{"formula": "Zr2SrON2", "sg": "No. 164", "xc": "r²SCAN", "shear modulus [GPa]": 106, "Young's modulus [GPa]": 263}
{"formula": "ThLaB4C2", "sg": "No. 166", "xc": "r²SCAN", "shear modulus [GPa]": 120, "Young's modulus [GPa]": 289}
{"formula": "Al3Si11C10N4", "sg": "No. 115", "xc": "PBEsol", "shear modulus [GPa]": 160, "Young's modulus [GPa]": 386}
{"formula": "K2Si2O5", "sg": "No. 87", "observed": "K2Si2O5 (amorphous): shear modulus = 18 GPa, Young's modulus = 48.9 GPa", "xc": "r²SCAN", "shear modulus [GPa]": 23, "Young's modulus [GPa]": 56}
{"formula": "BiRbSiO5", "sg": "No. 33", "xc": "r²SCAN", "shear modulus [GPa]": 48, "Young's modulus [GPa]": 119}
{"formula": "SnIrMg", "sg": "No. 70", "xc": "r²SCAN", "shear modulus [GPa]": 37, "Young's modulus [GPa]": 100}
{"formula": "TaTi3LaN5", "sg": "No. 59", "xc": "r²SCAN", "shear modulus [GPa]": 134, "Young's modulus [GPa]": 339}
{"formula": "Fe6AlSn", "sg": "P4/mmm", "xc": "r²SCAN", "shear modulus [GPa]": 39, "Young's modulus [GPa]": 107}
{"formula": "TiVO3", "sg": "R-3", "xc": "r²SCAN", "shear modulus [GPa]": 90, "Young's modulus [GPa]": 236}
{"formula": "ScBi3S6", "sg": "No. 14", "xc": "r²SCAN+rVV10", "shear modulus [GPa]": 26, "Young's modulus [GPa]": 69}
{"formula": "Ni4CuO5", "sg": "No. 58", "xc": "r²SCAN+U", "shear modulus [GPa]": 94, "Young's modulus [GPa]": 243}
{"formula": "AgBa2Li2AsTe2", "sg": "No. 186", "xc": "r²SCAN+rVV10", "shear modulus [GPa]": 22, "Young's modulus [GPa]": 56}
{"formula": "AlZnMgAgTe4", "sg": "No. 82", "xc": "r²SCAN+rVV10", "shear modulus [GPa]": 17, "Young's modulus [GPa]": 46}
{"formula": "Pt2Ca3", "sg": "No. 12", "xc": "r²SCAN", "shear modulus [GPa]": 21, "Young's modulus [GPa]": 54}
{"formula": "TiBiSrO3F3", "sg": "No. 7", "xc": "r²SCAN+rVV10", "shear modulus [GPa]": 46, "Young's modulus [GPa]": 115}
{"formula": "AuNi2Co3Te2", "sg": "No. 156", "xc": "r²SCAN", "shear modulus [GPa]": 8, "Young's modulus [GPa]": 22}
{"formula": "Co4NiAgS8", "sg": "No. 216", "xc": "r²SCAN", "shear modulus [GPa]": 38, "Young's modulus [GPa]": 103}
{"formula": "Rb2Ba3Mo3Re2O20", "sg": "I41/a", "xc": "r²SCAN", "shear modulus [GPa]": 19, "Young's modulus [GPa]": 50}
{"formula": "ZnRh2CaP", "sg": "No. 129", "xc": "r²SCAN", "shear modulus [GPa]": 52, "Young's modulus [GPa]": 138}
{"formula": "AlNiLa", "sg": "No. 189", "xc": "r²SCAN", "shear modulus [GPa]": 32, "Young's modulus [GPa]": 84}
{"formula": "SrSn2As2", "sg": "R-3m", "xc": "r²SCAN+rVV10", "shear modulus [GPa]": 35, "Young's modulus [GPa]": 85}
{"formula": "La4Pt6O19", "sg": "I23", "xc": "r²SCAN", "shear modulus [GPa]": 65, "Young's modulus [GPa]": 169}
{"formula": "Y3SbTe6", "sg": "No. 12", "xc": "r²SCAN+rVV10", "shear modulus [GPa]": 23, "Young's modulus [GPa]": 56}
{"formula": "Hf3Sn2B4", "sg": "P-6m2", "xc": "PBEsol", "shear modulus [GPa]": 116, "Young's modulus [GPa]": 278}